Crystal  Case  Theory  Remark  Binding energy of H relative to interstitial H at 5.8 Å into the amorphous InGaZn₄O₇, positive for bound, EF at the a-InGaZn₄O₇ CBM [eV]
N on O's site with added H near the interface of amorphous HfO2 on amorphous InGaZn4O7  0.5 Å into the amorphous InGaZn4O7 from interface 1  HSE06  one site in one model; not checked against measurements  1.02